Simulation summary

- Al2SbAs (P-4m2), interstitial Cr, an ordered alloy: r2SCAN+rVV10 shortest Cr–Al separation, defect charge +2 2.77 angstrom